Computed values

We ran transition-state theory on rev-vdW-DF2//r2SCAN+rVV10 on the reaction O-H* + SiMe3(NHSiMe3) → O-SiMe3* + SiMe3(NH2) (SiMe3(NHSiMe3) = hexamethyldisilazane) on a-SiO2 with a surface OH coverage of 4.1 per nm² (A = 1.45 nm², P = 10 Pa) (remark: this method missed its lab check on sticking probabilities; one patch of a glass that a learned potential made; the reference surface relaxed to a lower form; the slab has a lower form) and found that its Arrhenius activation energy of the reaction from the adsorbed state (250 °C) is 0.61 eV, its log10 of the rate constant of the reaction from the adsorbed state in s⁻¹ (250 °C) is 5.6, its log10 of the reverse rate constant in s⁻¹ (250 °C) is 4.0 and its log10 of the reaction probability per collision (250 °C) is -3.6.
We ran transition-state theory on optB88-vdW//r2SCAN+rVV10 on the reaction benzaldehyde → C7H5O* + H* (by C-H scission) on clean Mo(110) (A = 1.12 nm², P = 10 Pa) (remark: r2SCAN+rVV10 missed its lab check on sticking probabilities) and found that its Arrhenius activation energy of the reaction from the adsorbed state (250 °C) is 0.58 eV, its log10 of the rate constant of the reaction from the adsorbed state in s⁻¹ (250 °C) is 7.5, its log10 of the reverse rate constant in s⁻¹ (250 °C) is 4.9 and its log10 of the reaction probability per collision (250 °C) is 0.0.
When the reaction O-H* + MoCl5 → O-MoCl4* + HCl at a full inhibitor layer of bis(dimethylamino)dimethylsilane (bound by SiMe2(NMe2)2 + H* → SiC4H12N* + C2H7N; 2.3 per nm²) on hydroxylated m-ZrO2(-111) slab carrying 4.5 bridging OH per nm² (A = 1.33 nm², P = 10 Pa) is calculated with transition-state theory on optB88-vdW//r2SCAN+rVV10 (remark: not checked against measurements; a structure isn't fully relaxed; from a constrained structure, not a true saddle; the reference layer relaxed to a lower form; with estimated vibrations), the Arrhenius activation energy of the reaction from the adsorbed state (400 °C) is 3.40 eV, the log10 of the rate constant of the reaction from the adsorbed state in s⁻¹ (400 °C) is -13.0 and the log10 of the reaction probability per collision (400 °C) is -26.4.
When the reaction Ru(C5H5)* + H2 → RuH* + CpH on TiN(111), with a full layer of O in the places of the next N, and H on one O in three, carrying the product of O-H* + RuCp2 → O-Ru(C5H5)* + CpH (A = 0.93 nm², P = 10 Pa) is calculated with transition-state theory on optB88-vdW//r2SCAN+rVV10 (remark: not checked against measurements; a higher saddle may lie on the way; an unconfirmed saddle; its electronic state is in doubt; the saddle covers only an earlier part of the step; with estimated vibrations), the Arrhenius activation energy of the reaction from the adsorbed state (250 °C) is 1.95 eV, the log10 of the rate constant of the reaction from the adsorbed state in s⁻¹ (250 °C) is -7.1 and the log10 of the reaction probability per collision (250 °C) is -26.6.
When the reaction Si-H* + Ru(C6H6)(chd) → Si-Ru(chd)(C6H6·H)* (Ru(C6H6)(chd) = (benzene)(1,3-cyclohexadiene)ruthenium) on Si(100)-(2×1):H with one H per dimer atom (A = 1.18 nm², P = 10 Pa) is calculated with transition-state theory on r2SCAN+rVV10 (remark: this method missed its lab check on sticking probabilities; a higher saddle may lie on the way; a lower path may exist; an unconfirmed saddle), the Arrhenius activation energy of the reaction from the adsorbed state (250 °C) is 0.87 eV, the log10 of the prefactor of the reaction from the adsorbed state in s⁻¹ (250 °C) is 12.7, the log10 of the rate constant of the reaction from the adsorbed state in s⁻¹ (250 °C) is 4.4, the log10 of the reverse rate constant in s⁻¹ (250 °C) is 6.7 and the log10 of the forward rate per site in s⁻¹, ignoring the reverse reaction (250 °C) is -4.2.
We ran transition-state theory on r2SCAN+rVV10 on the reaction HfCl4 → HfCl3* + Cl* on bare Pt(111) (1.07 nm² cell, gas at 10 Pa) (remark: this method missed its lab check on sticking probabilities; its electronic state is in doubt) and found that its Arrhenius activation energy of the reaction from the adsorbed state (250 °C) is 0.32 eV, its log10 of the prefactor of the reaction from the adsorbed state in s⁻¹ (250 °C) is 13.0, its log10 of the rate constant of the reaction from the adsorbed state in s⁻¹ (250 °C) is 9.9, its log10 of the reverse rate constant in s⁻¹ (250 °C) is 9.1 and its log10 of the forward rate per site in s⁻¹, ignoring the reverse reaction (250 °C) is 4.1.
We ran transition-state theory on ωB97M-V//r2SCAN+rVV10 on the reaction C6H6N* + H2 → aniline + H* at a full inhibitor layer of aniline (bound by aniline + OH* → C6H6N* + H2O; 4.5 per nm²) on a-Al2O3 with a surface OH coverage of 7.2 per nm² (A = 1.11 nm², P = 10 Pa) (remark: r2SCAN+rVV10 missed its lab check on layers' densities and losses; one patch of a glass that a learned potential made; the slab has a lower form) and found that its Arrhenius activation energy of the reaction from the adsorbed state (250 °C) is 1.90 eV, its log10 of the rate constant of the reaction from the adsorbed state in s⁻¹ (250 °C) is -6.5, its log10 of the reverse rate constant in s⁻¹ (250 °C) is 5.9, its log10 of the rate constant of desorption of the gaseous product in s⁻¹ (250 °C) is 13.0 and its log10 of the reaction probability per collision (250 °C) is -20.5.
We ran transition-state theory on r2SCAN+rVV10 on the reaction O-H* + Hf(NMe2)4 → O-Hf(NMe2)3* + HNMe2 (Hf(NMe2)4 = tetrakis(dimethylamido)hafnium) at a full inhibitor layer of 3-hexyne (bound by hexyne + H* → C6H11*; 2.7 per nm²) on a-TiO2 with a surface OH coverage of 4.1 per nm² (A = 1.46 nm², P = 10 Pa) (remark: not checked against measurements; an unconfirmed saddle; one patch of a glass that a learned potential made; with estimated vibrations) and found that its Arrhenius activation energy of the reaction from the adsorbed state (250 °C) is 0.77 eV, its log10 of the prefactor of the reaction from the adsorbed state in s⁻¹ (250 °C) is 8.7, its log10 of the rate constant of the reaction from the adsorbed state in s⁻¹ (250 °C) is 1.3 and its log10 of the reaction probability per collision (250 °C) is -12.4.
When the reaction O-H* + HfCl4 → O-HfCl3* + HCl at a full inhibitor layer of 2,2,6,6-tetramethyl-3,5-heptanedione (enol) (bound by Hthd + OH* → C11H19O2* + H2O; 1.7 per nm²), less one molecule per cell, on amorphous HfO2 with 6.7 OH per nm² (1.19 nm² cell, gas at 10 Pa) is calculated with transition-state theory on HSE06-D3(BJ)//r2SCAN+rVV10 (remark: not checked against measurements; an unconfirmed saddle; one patch of a glass that a learned potential made; with estimated vibrations), the Arrhenius activation energy of the reaction from the adsorbed state (250 °C) is 0.83 eV, the log10 of the rate constant of the reaction from the adsorbed state in s⁻¹ (250 °C) is 5.2 and the log10 of the reaction probability per collision (250 °C) is 0.0.
We ran transition-state theory on HSE06-D3(BJ)//r2SCAN+rVV10 on the reaction O-H* + Mo(NMe2)4 → O-Mo(NMe2)3* + HNMe2 (Mo(NMe2)4 = tetrakis(dimethylamido)molybdenum) on Cu2O(100) with 5.6 bridging OH per 100 Å² (model for the native oxide on copper) (A = 1.43 nm², P = 10 Pa) (remark: r2SCAN+rVV10 missed its lab check on sticking probabilities) and found that its Arrhenius activation energy of the reaction from the adsorbed state (250 °C) is 0.54 eV, its log10 of the rate constant of the reaction from the adsorbed state in s⁻¹ (250 °C) is 5.6, its log10 of the reverse rate constant in s⁻¹ (250 °C) is 2.9 and its log10 of the reaction probability per collision (250 °C) is -1.3.
When the reaction O-H* + HfCl4 → O-HfCl3* + HCl on amorphous MoO3 with 4.1 OH per nm² (a model of molybdenum's native oxide) (1.46 nm² cell, gas at 10 Pa) is calculated with transition-state theory on HSE06-D3(BJ)//r2SCAN+rVV10 (remark: r2SCAN+rVV10 missed its lab check on sticking probabilities; one patch of a glass that a learned potential made), the Arrhenius activation energy of the reaction from the adsorbed state (250 °C) is 0.46 eV, the log10 of the rate constant of the reaction from the adsorbed state in s⁻¹ (250 °C) is 8.2, the log10 of the reverse rate constant in s⁻¹ (250 °C) is 11.4 and the log10 of the reaction probability per collision (250 °C) is -0.4.
When the reaction N-H* + Ru(EtCp)2 → N-Ru(EtCp)* + EtCpH (Ru(EtCp)2 = bis(ethylcyclopentadienyl)ruthenium) at a full inhibitor layer of 2,2,6,6-tetramethyl-3,5-heptanedione (enol) (bound by Hthd + NH2* → C11H19O2* + NH3; 1.7 per nm²), less one molecule per cell, on amorphous Si3N4 film surface with NH2 and NH site densities of 4.3 and 4.3 nm⁻², respectively (A = 1.16 nm², P = 10 Pa) is calculated with transition-state theory on HSE06-D3(BJ)//r2SCAN+rVV10 (remark: not checked against measurements; crowded by its periodic images; its edge-sharing tetrahedra may be unusually reactive; one patch of a glass that a learned potential made; the reference layer relaxed to a lower form; the slab has a lower form; with estimated vibrations), the Arrhenius activation energy of the reaction from the adsorbed state (250 °C) is 2.58 eV, the log10 of the rate constant of the reaction from the adsorbed state in s⁻¹ (250 °C) is -11.9 and the log10 of the forward rate per site in s⁻¹, ignoring the reverse reaction (250 °C) is -16.8.
When the reaction Hf(NMe2)4 → C8H23HfN4* + H* (by C-H scission; Hf(NMe2)4 = tetrakis(dimethylamido)hafnium) at a full inhibitor layer of diethyl sulfide (bound by Et2S → C2H5S* + C2H5*; 2.5 per nm²) on bare Ru(0001) (1.57 nm² cell, gas at 10 Pa) is calculated with transition-state theory on optB88-vdW//r2SCAN+rVV10 (remark: not checked against measurements; the inhibitors move aside, over an unknown barrier; with estimated vibrations), the Arrhenius activation energy of the reaction from the adsorbed state (250 °C) is 1.09 eV, the log10 of the rate constant of the reaction from the adsorbed state in s⁻¹ (250 °C) is -1.9, the log10 of the reverse rate constant in s⁻¹ (250 °C) is 7.7 and the log10 of the reaction probability per collision (250 °C) is -11.8.
When the reaction [C5H3N]H* + RuO4 → [C5H3N]ORuO2(OH)* at a full inhibitor layer of pyridine (bound by pyridine → C5H4N* + ½ H2; 4.7 per nm²) on clean Cu(111) (A = 1.48 nm², P = 10 Pa) is calculated with transition-state theory on optB88-vdW//r2SCAN+rVV10 (remark: not checked against measurements; with estimated vibrations), the Arrhenius activation energy of the reaction from the adsorbed state (250 °C) is 1.12 eV, the log10 of the rate constant of the reaction from the adsorbed state in s⁻¹ (250 °C) is 2.4, the log10 of the reverse rate constant in s⁻¹ (250 °C) is 0.3 and the log10 of the reaction probability per collision (250 °C) is 0.0.
We ran transition-state theory on rev-vdW-DF2//r2SCAN+rVV10 on the reaction MoCp2H2 → MoH(C5H5)2* + H* (MoCp2H2 = bis(cyclopentadienyl)dihydridomolybdenum) at a full inhibitor layer of (dimethylamino)trimethylsilane (bound by SiMe3(NMe2) → SiC5H14N* + ½ H2; 2.0 per nm²), less one molecule per cell, on bare W(110) (1.48 nm² cell, gas at 10 Pa) (remark: not checked against measurements; from a constrained structure, not a true saddle; with estimated vibrations) and found that its Arrhenius activation energy of the reaction from the adsorbed state (250 °C) is 0.33 eV, its log10 of the rate constant of the reaction from the adsorbed state in s⁻¹ (250 °C) is 10.0 and its log10 of the reaction probability per collision (250 °C) is 0.0.
We ran transition-state theory on rev-vdW-DF2//r2SCAN+rVV10 on the reaction MoO2Cl2 → MoO2Cl* + Cl* on clean (100) surface of TiC (A = 1.21 nm², P = 10 Pa) (remark: this method missed its lab check on sticking probabilities; the saddle may be that of another motion) and found that its Arrhenius activation energy of the reaction from the adsorbed state (250 °C) is 1.07 eV, its log10 of the rate constant of the reaction from the adsorbed state in s⁻¹ (250 °C) is 3.5, its log10 of the reverse rate constant in s⁻¹ (250 °C) is 11.1 and its log10 of the forward rate per site in s⁻¹, ignoring the reverse reaction (250 °C) is 3.4.
We ran transition-state theory on r2SCAN+rVV10 on the reaction Mo(CO)6 → Mo(CO)5* + CO* (with further changes of bonds) on pristine C54-TiSi2(001) (A = 1.57 nm², P = 10 Pa) (remark: this method missed its lab check on sticking probabilities; includes a rearrangement of the surface; other bonds change too; the adsorbed molecule has a nearly broken bond; the slab has a lower form) and found that its Arrhenius activation energy of the reaction from the adsorbed state (250 °C) is 0.45 eV, its log10 of the prefactor of the reaction from the adsorbed state in s⁻¹ (250 °C) is 13.3, its log10 of the rate constant of the reaction from the adsorbed state in s⁻¹ (250 °C) is 9.0 and its log10 of the forward rate per site in s⁻¹, ignoring the reverse reaction (250 °C) is 4.2.